Calculated properties

With MACE-MPA-0 (machine-learned potential), we obtain for Ga2AsBi (P3m1) (remark: without LO-TO splitting) a highest Γ-point phonon frequency of 215 cm⁻¹.
Calculations on MoCu5 (R-3c) with MACE-MPA-0 (machine-learned potential) (remark: without LO-TO splitting) yield a highest Γ-point phonon frequency of 229 cm⁻¹.